SnZnS2 (tin zinc sulfide) (R3m), nanosheet, layer count 4 | DFT (LDA) (remark: doubtful) | electron affinity: 4.62 eV
PbS (lead sulfide), nanosheet | HSE06@PBE | electron affinity: 2.52 eV
NaBiS2 (sodium bismuth sulfide) (R-3m), (11-20) slab, slab thickness = 4.1 Å | rSCAN | electron affinity: 2.52 eV
In3NAs2 (P3m1), (11-20) slab, slab thickness = 4.0 Å | r2SCAN+D3(BJ) | electron affinity: 3.72 eV
SrZrO2 (strontium zirconium oxide) (R3m), (11-20) slab, slab thickness = 7.3 Å | HSE06@PBE (remark: doubtful: the step to a band edge, which was taken from another method's bands, may not hold here) | electron affinity: 2.24 eV
Ga2O3 (gallium oxide), slab cut parallel to the (0001) plane, ca. 9 Å thick | SCAN | electron affinity: 4.06 eV
B1 ScN, (001) slab, slab thickness = 6.8 Å | revPBE | electron affinity: 3.17 eV
scheelite ZrGeO4, (001) slab, slab thickness = 5.3 Å | PBE0@PBE | electron affinity: 2.72 eV
BAs (P63/mmc), sheet, 4 layers | DFT-r2SCAN | electron affinity: 5.00 eV
romarchite (SnO), nanosheet, layer count 4 | DFT (LDA) | electron affinity: 4.15 eV [experiment: SnO (P4/nmm): electron affinity 3.8 eV (printed film about 4 nm thick, UPS)]
tetragonal BiOI (P4/nmm), sheet, 3 layers | PBE+D3(BJ) | electron affinity: 4.73 eV
B1 LiCl, (001) slab, slab thickness = 10.1 Å | PBE+D3(BJ) | electron affinity: 0.49 eV